DFT results

We ran DD-r2SCANH on a neutral Li vacancy in Na2LiTaS4 (P-42m) (32-atom cell) and found that its theoretical widest gap in the density of states around EF is 4.250 eV, its theoretical energy gap between occupied and unoccupied states is 0.000 eV, its total spin moment per cell is 1 Bohr magnetons and its largest atomic spin magnetic moment is 0.169 Bohr magnetons.
We ran WC on neutral Ga on the In site (Ga_{In}) in InGa3P2As2 (P-4m2) (32-atom simulation cell) and found that its theoretical widest gap in the density of states around EF is 0.563 eV and its theoretical energy gap between occupied and unoccupied states is 0.563 eV.